Calculated properties

| compound | symmetry | system | theory | remark | result |
|---|---|---|---|---|---|
| otherwise H-covered germanium(001)-2×1, strained by −1.5% in-plane | - | reaction Cl* + H* → HCl(g) (recombinative desorption; both atoms leave one Ge atom) with both atoms from the first of two neighbouring top atoms that aren't dimerised (GeH-Cl and GeH-H), 2.48 nm² cell | r2SCAN+rVV10 | not checked against measurements | reaction energy with products at infinite separation 1.46 eV; ΔE(ads. products), pre-desorption reaction energy 1.25 eV; desorption energy E_des (gaseous product) 0.21 eV |
| the gas-phase dissociative electron attachment e⁻ + NbF2Cl3 → NbFCl3 + F⁻ | - | - | B2GP-PLYP-D3(BJ)//ωB97X-D3(BJ) | not checked against measurements | 0 K thermochemical limit for the reaction 1.44 eV |
| gas-phase reaction MoCl5(hmds) → MoCl5 + hmds | - | hmds: bis(trimethylsilyl)amido | a collision-limit estimate on ωB97M(2)//PBE0-D3(BJ) | not checked against measurements; far from the other functionals | log10 of the upper-bound first-order rate constant (s⁻¹) in the high-pressure limit at 200 °C 1.8; log10 of the upper-bound first-order rate constant (s⁻¹) in the high-pressure limit at 300 °C 5.2; log10 of the upper-bound first-order rate constant (s⁻¹) in the high-pressure limit at 400 °C 7.7 |
| [Cu(NO3)(H2O)3](aq) ⇌ [Cu(NO3)(OH)]⁻(aq) + 2 H2O + H⁺(aq) | - | ligand, in any protonation state: nitrate | LC-ωPBE-D3(BJ)/SMD//B3LYP-D4 with no outer waters and a literature proton hydration energy | the same calculation in ωB97M-V/SMD missed its lab check; the method's mean absolute error on like measurements is 4.1 log units | pK_a at 25 °C 6.6 |
| surface reaction CH2CCH2_ads → CH2C_ads + CH2_ads over Cu(111) | - | - | RPBE//rev-vdW-DF2 | the reactant is unbound in this method, so this means little | activation barrier relative to the adsorbed reactant 1.33 eV |
| ZrCl4 adsorbed on bare rutile TiO2(110) | - | coverage 0.87 per nm², reacted: split into ZrCl3 (on O and Ti) and Cl (on Ti), 1 Zr-Cl bond opened | rev-vdW-DF2//r2SCAN+rVV10 | not checked against measurements; depends on the slab's thickness; other products may be lower | E_ads for reactive adsorption from the gas phase (negative if exothermic) -2.65 eV |
| silicon carbide | No. 216 | Sb_Si at the (110) APB, after sliding sideways from the ideal structure, charge +1 | r²SCAN | not checked against measurements; the reference site may not be converged | segregation energy at the site closest to the fault plane (negative = bound) -0.556 eV |
| polar orthorhombic (Pca21) Hf0.5Zr0.5O2 with La on 6.25% of the cation sites and compensating vacancies on 1.56% of the O sites | - | (111) film at +2% biaxial strain, one quasi-random Hf15Zr15La2O63 cell | GGA-PBEsol | not checked against measurements | a 5.312 angstrom; b-axis lattice parameter 5.104 angstrom; c-axis lattice parameter 5.133 angstrom |
| α-quartz SiO2(0001) with a geminal silanol density of 9.7 nm⁻² | - | surface O atom (bonded to H and Si, and to Ta of the adsorbate; donating an H bond to O; 0.2 Å above the adsorbate-free surface's top heavy atom) beside intact adsorbed TaCl5, coverage 0.70 per nm² | HSE06 ΔSCF on r2SCAN+rVV10 geometries | its lab check passed, but had no case like this | O 1s XPS binding energy referred to the vacuum level of the surface before adsorption and calibrated to a single measured peak 539.10 eV; O 1s binding energy shift relative to the substrate peak 1.12 eV |
| amorphous InGaZnO4 (cooled at 270 K/ps) | - | O atom (neighbours Zn at 1.88 Å (which has 4 O), In at 2.15 Å (5 O), In at 2.21 Å (6 O), In at 2.49 Å (6 O)), defect-free, quenched sample 4, 1 eV broadening, energy scale calibrated to ZnO's measured peak | LAK with a full core hole on r2SCAN geometries | such values missed their lab check; a learned potential made the glass | O K-edge onset energy (σ = 0.25 Mb) 531.67 eV; centroid energy of the O K-edge absorption spectrum between 528 and 548 eV 538.01 eV; location of the 1st of 4 maxima in the O K-edge absorption cross-section 533.3 eV; energy of the 2nd of 4 peaks in the O K-edge XANES 536.1 eV; hν at O K-edge XAS peak 3 of 4 538.9 eV; O K-edge XANES peak energy (peak 4 of 4) 543.4 eV |
| HZO | No. 65 | titanium atom occupying a hafnium lattice site | r²SCAN | - | distance between Ti and its nearest neighbor O in the -2 charge state 2.12 angstrom; off-center displacement of Ti (charge state -2) 0.00 angstrom |
| dititanium nitride | No. 136 | cobalt atom occupying a titanium lattice site | PBEsol on r2SCAN geometries | not checked against measurements | E_sol(Co), μ_Co = E_bulk(Co), μ_Ti = E_bulk(Ti) 2.41 eV |
| amorphous In-Ga-Zn oxide (In:Ga:Zn = 4:1:1) | - | O atom (bonded to 4 In at 2.12 to 2.20 Å), defect-free, quenched sample 1 | HSE06 on r2SCAN geometries | such values missed their lab check; a learned potential made the glass | oxygen-17 quadrupolar coupling C_Q -1.46 MHz |
| bimolecular gas-phase abstraction step OH + SiH(CH3)3 → H2O + SiH(CH2)(CH3)2 | - | - | transition-state theory with Eckart tunneling on CCSD(T)//ωB97X-D3(BJ) | this method's rates of abstraction were about tenfold off measurements | log10(k∞/cm³ molecule⁻¹ s⁻¹) at 100 °C -13.6; log10(k∞/cm³ molecule⁻¹ s⁻¹) at 200 °C -13.3; log10(k∞/cm³ molecule⁻¹ s⁻¹) at 300 °C -13.1; log10(k∞/cm³ molecule⁻¹ s⁻¹) at 400 °C -13.0 |
| (-111) face of bare monoclinic HfO2 | - | ordered monolayer of the alcohol C12H26O (R-OH → RO* + H*, R = dodecyl, H* on a surface anion), 2.29 molecules per nm², 1 per cell | rev-vdW-DF2 | this kind of calculation missed its lab check; such tilts were far too large | tilt angle of the tails relative to the surface normal 67 ° |
| interstitial H near the interface of nitrided SiO2 on the polar faces of 4H-SiC | - | 4.9 Å into the 4H-SiC from interface 1, the Si face, (0001), of 4H-SiC against nitrided SiO2, bonded to 1 C + 1 Si at charge +1, bonded to 2 Si at charge -1 | HSE | one site in one model; shallow levels aren't counted; its depth differs with its charge | thermodynamically stable charge state with EF at the 4H-SiC valence band maximum 1 e; defect charge state with the Fermi level at the conduction band edge of 4H-SiC -1 e |
| clean (111)-oriented platinum surface | - | one impact of a neutral 6.8 eV Xe atom, incident at 30° from the normal, on a line that passes 0.41 Å from Pt at the top and 0.81 Å from Pt 2.3 Å below the top, slab at 0 K | r2SCAN molecular dynamics | not checked against measurements; one trajectory, not a mean | kinetic energy of the scattered Xe 1.95 eV; E_f/Ei of the scattered Xe 28.7 %; θ_out of reflected Xe w.r.t. the surface normal 27 °; angle through which the reflected Xe projectile is deflected from its original direction 124 ° |
| gas-phase reaction La(NEtMe)3 → LaH(NEtMe)2 + MeN=CHMe | - | - | r2SCAN-D4//PBE0-D3(BJ) | not checked against measurements | reaction enthalpy ΔHr at T = 298 K 175.2 kJ/mol |
| PF3_ad → PF2_ad + F_ad on PtSi (011) (Si-terminated, axes b < a < c) | - | - | RPBE//rev-vdW-DF2 | not checked against measurements | energy of reaction with all species adsorbed separately -1.57 eV |
| HCHO/CoAl(110) with mixed Al/Co termination | - | - | optB88-vdW//rev-vdW-DF2 | the same calculation in rev-vdW-DF2 missed its lab check | adsorption energy, with more negative values meaning stronger binding -1.63 eV; formation energy relative to CH4(g), H2O(g) and H2(g) 0.63 eV |
| brookite TiO2 supercell of 8 formula units with 2 Ti replaced by Y and 1 O removed | - | lowest arrangement found, stress-free | GGA-PBEsol | the same calculation in r2SCAN+rVV10 missed its lab check; the brookite cell is partly reconstructed; these methods wrongly put other TiO2 phases below rutile; the brookite cell's phonons weren't tested | total energy referenced to the rutile polymorph -147.4 meV per formula unit |
| amorphous In-Ga-Zn oxide (In:Ga:Zn = 4:2:3) | - | O atom (bonded to 2 In and 1 Ga; 2.87 Å from the defect) at an O vacancy (charge +2; the missing O was bonded to 2 In and 2 Zn; nearest metals In at 2.2 Å, Zn at 2.3 Å, Zn at 2.4 Å, In at 2.5 Å and In at 3.4 Å) | r²SCAN | not checked against measurements; a learned potential made the glass; without the cell's charged background, about 0.2 eV higher per unit of positive charge; with the core hole its sign may differ | O 1s binding energy shift in the initial-state approximation, relative to the O mean in the pristine film 0.62 eV; O 1s binding energy shift without final-state effects, relative to the same atom in the absence of the defect 0.33 eV |
| Ge diffusion along the Σ5 (310)[001] symmetric tilt grain boundary in fcc Au | - | - | GGA-PBEsol | the same calculation in r2SCAN missed its lab check; may depend on the cell's width | solute segregation energy from the preferred site in bulk gold (negative for binding) -0.64 eV |
| aqueous-phase reaction of B(OH)2(OB(OH)2) with H2O to give two molecules of B(OH)3 | - | undissociated molecules at 1 mol/L in pure water, no explicit solvent | DLPNO-CCSD(T)/CBS//B3LYP-D4 plus ωB97M-V/SMD solvation | checked against only a few measurements | G(products) − G(reactants) at 25 °C -17.5 kJ/mol |